Simulation summary

Within r2SCAN meta-GGA, nitrogen incorporated in place of oxygen in an amorphous oxide of In, Ga and Zn in the atomic ratio 5:1:6 (charge 0, with N bonded to Zn at 1.81 Å, Ga at 1.87 Å, In at 2.12 Å) (remark: a learned potential made the glass) is found to have a Bader charge of that N of -1.14 e.